At the ωB97M-V//r2SCAN+rVV10 level, the reaction La(CF3COO)2* + Cl* → La vacancy + LaCl(CF3COO)2(g) at a top La atom (originally bonded to 8 Cl) on (10-10) surface of LaCl3 (cell area 1.96 nm²) (remark: not checked against measurements) shows a desorption energy of the etch product of 5.57 eV. At the r2SCAN+rVV10 level, the reaction YI2* + F* → Y vacancy + YFI2(g) at a top Y atom (originally bonded to 8 F) on (010) surface of YF3 (cell area 1.66 nm²) (remark: not checked against measurements) shows a desorption energy of the etch product of 6.32 eV.